Calculated properties

| Compound | Space group | System | Functional | Remark | Result |
|---|---|---|---|---|---|
| MgCuSb | Cmc2₁ | substitutional Sn impurity at the Sb site, site fraction 1/8 | PET-MAD-S 1.6 (machine-learned potential) | - | substitution energy 0.51 eV |
| Ag5Se2S | Imm2 | (100) surface, 6.6 Å film | DFT (LDA) | doubtful: it includes the strain energy of another functional's geometry | surface energy 0.42 J/m2 |
| Ga₅AlSb₆ | Pmm2 | substitutional In impurity at the Ga site (site 2 of 3), site fraction 1/10 | DFT-r2SCAN | - | substitution energy 0.09 eV |
| InGa2Al3P6 | P-4m2 | neutral Ga interstitial, 24-atom cell | r2SCAN+D3(BJ)-ATM | doubtful | net spin moment of the cell 0.250 μB; largest spin moment on one atom 0.032 μB |
| perovskite YGaO₃ | - | substitutional Cd impurity at the Ga site, site fraction 1/8 | DFT-HSE06 | doubtful: it includes the strain energy of another functional's geometry | substitution energy 5.10 eV |
| Nb₅Mo₅Si₆ | P1 | neutral N at an interstitial site, 32-atom simulation cell, with respect to the elemental phases | PET-OMAD-S (machine-learned potential) | - | formation energy 0.16 eV |
| KSnFBr2 | P21/m | sheet, 1 layer | HSE06+D3 | - | calculated smallest direct gap 4.102 eV |
| (110)-oriented manganese aluminum surface | Pm3̄m | 6.2-Å-thick slab | r2SCAN+rVV10 | - | surface energy 1.71 J/m2 |
| YHBrI | P63mc | sheet, 4 layers | HISS | doubtful | ionization potential 6.53 eV |
| In₂SnTe | I4̄2d | substitutional Zn impurity at the In site, site fraction 1/16 | DFT-r2SCAN | - | lattice constant a 6.609 Å; lattice constant c 13.19 Å; mean distance from the doped site to its 4 nearest neighbours 2.686 Å; change in volume per atom -2.105 % |
| Zn12In | C2/m | neutral Zn vacancy (site 3 of 3), 26-atom cell | DFT (LDA) | - | density of states within about 0.4 eV of the Fermi level 0.319 states/eV per atom |
| BaWN₃ | P1 | substitutional C impurity at the N site (site 6 of 6), dopant: C, 8.33% | optB86b-vdW | doubtful: the moment doesn't fit the electron count, so bands are partly filled on this k-mesh | net spin moment of the cell 0.774 μB; largest spin moment on one atom 0.117 μB |
| Fischer's salt (K₃CoN₆O₁₂) | - | neutral H at an interstitial site, 44 atoms per supercell | DSH | doubtful | calculated widest gap near the Fermi level 5.237 eV |
| AlZn₂SbO₆ | R3 | - | SevenNet-l3i5+D3(BJ) (machine-learned potential) | - | shear modulus (Hill average) 94.59 GPa; Young's modulus (Hill average) 243.9 GPa; elastic constant C11 353.5 GPa; elastic constant C12 152.8 GPa; elastic constant C13 116.4 GPa; elastic constant C33 278.0 GPa |
| orthorhombic SiP2 | Pnma | sheet, 2 layers | r2SCAN+rVV10 | - | electron affinity 4.24 eV |
| (100)-oriented Mg₂Cd₃STe₄ surface | Imm2 | 6.7-Å-thick slab | HSEsol | - | ionization potential 6.11 eV |